Task: estimate the DFT-r2SCAN result for CaCoIrP$_{2}$ in I$\bar{4}$m2.
Answer: shear modulus 78.5 GPa, Young's modulus E 193 GPa, lateral contraction ratio ν 0.23, ρ$_{calc}$ 7.74 g/cm3, bulk modulus B 115 GPa and universal anisotropy factor A$_{U}$ 0.28

Q: What does DFT-r2SCAN give for Pd$_{7}$GaAs$_{2}$ in I4/mmm?
A: The lightness (L*) is 82, the a* value is 1, the b* value is 6 and the CIELAB chroma is 7.